DFT results

Compound  Symmetry  Theory  Result
monoclinic Cr2SnSe5  C2/m, No. 12  r2SCAN+rVV10  density 5.82 g/cm³; energy above competing phases 17 meV/atom; cohesive energy 3.73 eV/atom; states at Fermi level 0.02 per eV per atom
monoclinic TiReO4  C2/m, No. 12  r²SCAN  net moment 0.00 μB per atom
rhombohedral Th3Ga2P2  R-3m, No. 166  HSE  bulk modulus in HSE06 111 GPa; shear modulus in HSE06 67 GPa; Young's modulus in HSE06 168 GPa
Al4GeO8  P21/c  r²SCAN  calculated gap's slope with the logarithm of the volume -13.75 eV; gap's slope with pressure 53.9 meV per GPa; calculated least direct gap's slope with the logarithm of the volume -13.71 eV
rhombohedral Tl5PbSi3  R3m, No. 160  r²SCAN  net moment 0.00 μB per atom
hexagonal CuWO3  P-62m, No. 189  r²SCAN  energy of formation -1.59 eV per atom
orthorhombic BaHgSnTe4  Ama2, No. 40  G0W0 with spin-orbit coupling  calculated band gap 1.22 eV
tetragonal Pt4O5  P4_2/m, No. 84  r²SCAN  net moment 0.00 μB per atom
Li2BaI4  I422  r²SCAN  shear modulus 10 GPa; Young's modulus 25 GPa
Zn2AlPN4  Pc  r2SCAN+rVV10  net moment 0.00 μB per atom
hexagonal CaAuSb(10-13)  P6_3/mmc, No. 194  r2SCAN+rVV10  work function 3.29 eV
orthorhombic Be37Si5P26  C222, No. 21  diffusion Monte Carlo on cohesion (with LDA's fixed nodes)  cohesive energy by diffusion Monte Carlo 3.71 eV per atom